In experiments on GaS (P63/mmc), the band gap is 2.5 eV. HSE06+D3(BJ) predicts that β-gallium monosulfide [P63/mmc] has a calculated bandgap of 2.33 eV.
DFT (PBEsol) gives the (100) facet of Sn2SrZn2 [P21/m] (4.7 Å thin film) a calculated bandgap of 0.00 eV.
r2SCAN meta-GGA predicts that Au5Ca8PdZn2 [Fmm2] has a calculated bandgap of 0.00 eV.
HSE12 gives Mo2Nb2O11 [R-3m] a calculated bandgap of 4.06 eV.
DFT (PBEsol) gives a (100) thin film of KNa2Se4V (~11 Å thick, indexed on the ordered crystal's axes, outermost Se replaced by Te) a calculated bandgap of 0.65 eV.
HSE06 hybrid DFT gives the (110) facet of Mg5Ni [P4/mmm] (6.6 Å thin film) a calculated bandgap of 0.00 eV.
MS-PBEl gives the (10-10) facet of C3HfNb2 [P-3m1] (11.0 Å thin film) a calculated bandgap of 0.00 eV.
HSEsol gives AsRhZr [P-62m] a calculated bandgap of 0.00 eV.